Computed values

MACE-MPA-0 (machine-learned potential) predicts that BaSrTiS4 (P21/m) has a mean atomic volume of 28 A^3/atom.